Task: estimate the DFT-PBEsol result for the band of the bend of OH bonded to Zr (3 modes per cell) on hydroxylated m-ZrO2(-111) surface (coverages in nm⁻²: terminal OH 2.3, bridging OH 2.3, H2O 2.3) (1.3 nm² cell) (remark: such values missed their lab check in r2SCAN+rVV10).
Answer: intensity-weighted average harmonic wavenumber 673 cm^-1

Task: estimate the DFT-r2SCAN result for interstitial H in amorphous In-Ga-Zn oxide (In:Ga:Zn = 4:1:1) (mean over samples, Fermi level at the conduction band minimum, against ½H2) (remark: a learned potential made the glass; the activation energy is too high, to judge by measurements).
Answer: E_f + Em (lowest formation energy, long-range migration barrier), q = +1 -0.21 eV

Task: estimate the DFT-r2SCAN result for a Ga atom (bonded to 4 O; to 5 O without the defect; 2.93 Å from the defect) at an O vacancy (charge +2; the missing O was bonded to 1 Ga and 3 Zn; nearest metals Zn at 2.1 Å, Zn at 2.6 Å, Zn at 2.7 Å, Ga at 2.9 Å and In at 3.5 Å) in InGaZnO4 (amorphous) (remark: such values missed their lab check; a learned potential made the glass).
Answer: ⁷¹Ga C_Q -25.4 MHz and electric field gradient asymmetry parameter 0.30

Task: estimate the r2SCAN+rVV10 result for the reaction PH3(g) → PH2* + H* (dissociative adsorption) at the two atoms of one dimer (bare Ge and bare Ge) on clean 2×1 surface of pseudomorphic Si0.5Ge0.5(001) with the Si in-plane lattice parameter (in-plane strain −2.0%) (2.36 nm² cell) (remark: one random arrangement of the alloy; the adsorbed state is at another site).
Answer: zero-point energy correction to the activation energy from the adsorbed state -0.11 eV and zero-point energy correction to the adsorption energy before reaction 0.09 eV

Q: What does ωB97M-V/C-PCM//B3LYP-D4 with no outer waters and a literature proton hydration energy give for the aqueous equilibrium [TaF5(OH)]⁻ ⇌ [TaOF5]²⁻ + H⁺ (remark: the same calculation in ωB97M-V/SMD missed its lab check)?
A: The pK_a at 25 °C is 9.6.

Q: What does DFT-PBEsol give for a single Al adatom at an Si-substituted B-type step of Al(111), with every second edge atom replaced by Si (remark: the same calculation in r2SCAN+rVV10 missed its lab check on metal adatoms; the added element's arrangement is assumed)?
A: The adatom adsorption energy at the lower step edge, referenced to the isolated atom (negative if bound) is -3.548 eV.

Task: estimate the optB88-vdW//rev-vdW-DF2 result for the reaction of 1 mol of NbF5 gas with 5/3 mol of SiH3CH3 gas yielding 1 mol of solid Nb, 5/3 mol of SiF3CH3 gas and 5/2 mol of H2 gas (remark: this method missed its lab check, putting depositions too far uphill).
Answer: E_elec(products) − E_elec(reactants) -2.02 eV, Gibbs reaction energy at 200 °C, all gases at 1 bar each -2.71 eV, Gibbs reaction energy at 300 °C, all gases at 1 bar each -2.84 eV and Gibbs reaction energy at 400 °C, all gases at 1 bar each -2.98 eV

Task: estimate the HSE06//r2SCAN+rVV10 result for hydroxylated monoclinic HfO2(-111), with 2.3 terminal OH and 2.3 bridging OH per nm² (remark: a thin slab's edges, which may be those of its other face).
Answer: VBM energy with respect to the vacuum level -7.73 eV and vacuum-aligned conduction band minimum -1.76 eV

Q: What does r2SCAN+rVV10 give for the reaction MoCp2H2 → MoH(C5H5)2* + H* (MoCp2H2 = bis(cyclopentadienyl)dihydridomolybdenum) on bare Cu(111) (0.88 nm² cell) (remark: this method missed its lab check on barriers)?
A: The barrier height measured from the adsorbed state is 0.56 eV and the apparent barrier (transition state vs. separated reactants) is -0.87 eV.

Task: estimate the ωB97M-V/SMD//B3LYP-D4 result for the etch reaction of Si(SiH3)F2-SiH3 with NH4⁺/F⁻ (silicon cluster model, Si-Si bond breaking, aqueous) (3 further explicit waters, etchant at 1 mol/L, its parts already together, associative path) (remark: this method missed its lab check; the change with temperature is unreliable).
Answer: free energy of activation ΔG_act (80 °C, max. rise from reactants or any prior minimum) 61.5 kJ/mol and log10 of the Eyring rate constant per bond (s⁻¹) at 80 °C and 1 M preassociated etchant 3.8

Task: estimate the DFT-HSE06 result for an Ir atom occupying a Si lattice site in alpha-Si3N4 (on the 6c site with 4 N neighbours at a mean 1.74 Å) (remark: spin-orbit coupling matters here, and is left out; less sure for a partly filled d or f shell; the host's gap may be too narrow).
Answer: donor level (0/+1) above Ev 2.15 eV, donor level (0/+1) below Ec 3.98 eV, acceptor level (-1/0) above Ev 3.20 eV, acceptor level (-1/0) below Ec 2.93 eV, transition level (-4/-3) above Ev 4.99 eV and transition level (-4/-3) below Ec 1.14 eV

Task: estimate the ωB97M-V//r2SCAN+rVV10 result for the reaction O-H* + Ru(tmm)(CO)3 → O-Ru(CO)3(tmm·H)* (Ru(tmm)(CO)3 = tricarbonyl(trimethylenemethane)ruthenium) at a full inhibitor layer of (dimethylamino)trimethylsilane (bound by SiMe3(NMe2) + H* → SiC3H9* + C2H7N; 2.7 per nm²) on amorphous Al2O3 surface bearing 7.2 OH groups per nm² (1.11 nm² cell) (remark: not checked against measurements; one patch of a glass that a learned potential made; the slab has a lower form).
Answer: apparent barrier (transition state vs. separated reactants) 1.79 eV, barrier height measured from the adsorbed state 2.50 eV, transition-state destabilization by the inhibitor (positive if raised), inhibited minus uninhibited surface at their respective best sites 1.14 eV and reaction energy before product desorption, relative to the separated reactants 0.78 eV